Simulation summary

InP, v$_\text{In}$–Si$_\text{In}$ complex, charge -1, spin 1/2, about C1 symmetry, nucleus: In with 4 P at 2.54 to 2.57 Å, 2.55 Å from the atom with the most spin / HSE06 hybrid DFT / site spin magnetisation (Voronoi-cell integration): 0.005 electrons / s contribution to the site's PAW-sphere spin magnetisation: -0.004 electrons / p-orbital spin population in the atom's PAW sphere: -0.003 electrons / d-projected spin magnetization within the atom's PAW sphere: 0.009 electrons
cubic Y$_2$O$_3$ (Ia$\bar{3}$), H$_\text{i}$–H$_\text{i}$ complex, charge -1, spin 1/2, about C3 symmetry, nucleus: Y with 6 O at 2.25 to 2.34 Å, 4.44 Å from the atom with the most spin, mean of 3 alike / HSE06 hybrid DFT (remark: this charge is never the stable one) / site spin magnetisation (Voronoi-cell integration): 0.001 electrons / p-orbital spin population in the atom's PAW sphere: 0.001 electrons / d-projected spin magnetization within the atom's PAW sphere: 0.001 electrons
monoclinic HfO2 (P21/c), Zr on Hf's site next to a vacancy of O, charge +1, spin 1/2, on the O site with 3 Hf at a mean 2.08 Å, about C1 symmetry, nucleus: Hf with 7 O at 2.05 to 2.25 Å, 3.4 Å from the atom with the most spin / DD-PBE0 on HSE06 geometries / site spin magnetisation (Voronoi-cell integration): 0.004 electrons
diamond cubic Si (Fd-3m), Au on Si's site next to Ga on Si's site, charge -1, spin 1/2, about Cs symmetry, nucleus: Au with 3 Si at 2.36 to 2.39 Å and 1 Ga at 2.65 Å, part of the defect, 2.39 Å from the atom with the most spin / DD-PBE0 on HSE06 geometries / site spin magnetisation (Voronoi-cell integration): 0.172 electrons